With DFT-PBEsol, we obtain for Li2InGaTe4 (I-42m) a volume of 31 Å³/atom.